Computed values

According to LDA, Cr₃Fe₃Ir₂ (P6̄m2) has an energy of formation of -0.14 eV per atom. According to MACE-MPA-0 (machine-learned potential), ordered Ti₂In₀.₅Al₀.₅C (P6̄m2) has an energy of formation of -0.73 eV per atom. According to PET-OMAD-S (machine-learned potential), IrPtGe2 (Pmc21) has an energy of formation of -0.45 eV per atom. According to SevenNet-l3i5 (machine-learned potential), FePt₃Si₄ (R3) has an energy of formation of -0.50 eV per atom. At the LDA level, ordered Sn₀.₅Si₀.₂₅Ge₀.₂₅O₂ (Pmmn) (remark: doubtful: it includes the strain energy of another functional's geometry) shows an energy of formation of -2.14 eV per atom. According to GGA-PBEsol, ordered NaBr₀.₇₅Cl₀.₂₅ (Pm3̄m) has an energy of formation of -1.71 eV per atom. At the rev-vdW-DF2 level, ScB₂N₃ (P6₃/mmc) shows an energy of formation of 0.24 eV per atom. According to PBE+D3, CuGaSSe (Cc) (remark: doubtful: it includes the strain energy of another functional's geometry) has an energy of formation of -0.59 eV per atom. According to LDA, ordered In₀.₂₅Ga₀.₅Al₀.₂₅Sb (R3m) has an energy of formation of -0.13 eV per atom. At the GGA-PBE level, rutile SnO₂ shows an energy of formation of -1.42 eV per atom. Experiment gives SnO2 (P42/mnm) a formation enthalpy of -138.8 kcal/mol, or -2.006 eV/atom (rutile). According to TPSS, Hf₆AlSiC₄ (P6̄m2) (remark: doubtful: it includes the strain energy of another functional's geometry) has an energy of formation of -0.95 eV per atom. According to SevenNet-l3i5 (machine-learned potential), YScAl₂N₄ (P2/m) has an energy of formation of -1.35 eV per atom. According to PBE+U, Eu₂V₂O₅ (Ima2) has an energy of formation of -2.80 eV per atom. According to GGA-PBEsol, YScIn₂N₄ (Cm) (remark: doubtful: it includes the strain energy of another functional's geometry) has an energy of formation of -0.89 eV per atom. At the GGA-PBE level, FePt2Co (Pmmm) (remark: doubtful: it includes the strain energy of another functional's geometry) shows an energy of formation of -0.15 eV per atom. At the PBE+U level, GdWBC (Pnma) shows an energy of formation of -0.18 eV per atom. At the GGA-PBE level, ordered Hf₀.₂₅Zr₀.₇₅N (Pm3̄m) (remark: doubtful: it includes the strain energy of another functional's geometry) shows an energy of formation of -1.74 eV per atom. According to TPSS, PtCu₄Al₂ (R3m) (remark: doubtful: it includes the strain energy of another functional's geometry) has an energy of formation of -0.06 eV per atom. At the LDA level, Cd₃Mg₄O₇ (Imm2) (remark: doubtful: it includes the strain energy of another functional's geometry) shows an energy of formation of -2.01 eV per atom. According to LDA, ScB₇N₈ (Amm2) (remark: doubtful: it includes the strain energy of another functional's geometry) has an energy of formation of -1.21 eV per atom. At the GGA-PBE level, TaAlAs (C2) (remark: doubtful: it includes the strain energy of another functional's geometry) shows an energy of formation of -0.25 eV per atom. At the GGA-PBEsol level, ZrNbCSi (R3m) (remark: doubtful: it includes the strain energy of another functional's geometry) shows an energy of formation of -0.63 eV per atom. According to PET-MAD-S 1.6 (machine-learned potential), Nb₄CP₃ (P3m1) has an energy of formation of -0.77 eV per atom. According to SevenNet-l3i5 (machine-learned potential), Pt2GeSi (Pmn21) has an energy of formation of -0.60 eV per atom. According to LDA, HfNb₅N₆ (R32) has an energy of formation of -1.66 eV per atom. At the LDA level, HfO₂ (Pca2₁) shows an energy of formation of -4.04 eV per atom. Measurements on HfO2 (monoclinic, P21/c) find a formation enthalpy of -1144.7 kJ/mol (298 K). At the GGA-PBEsol level, stannite Cu₂HgSnSe₄ shows an energy of formation of -0.27 eV per atom. According to PET-OMat-S (machine-learned potential), wurtzite GaSb (P6₃mc) has an energy of formation of -0.14 eV per atom. When GaSb (ZnS type, F-43m) is measured, the formation enthalpy is -41.7 kJ/mol (298 K). According to PET-OMAD-S (machine-learned potential), InGaPSb (Pmm2) has an energy of formation of -0.13 eV per atom. At the GGA-PBEsol level, ordered CsCl₀.₅I₀.₅ (R3̄m) shows an energy of formation of -1.88 eV per atom. According to PET-OMat-S (machine-learned potential), Fe2Ni (P-3m1) has an energy of formation of 0.04 eV per atom. According to PET-MAD-S 1.6 (machine-learned potential), HgSnSeTe (P-6m2) (remark: doubtful: it includes the strain energy of another functional's geometry) has an energy of formation of -0.05 eV per atom.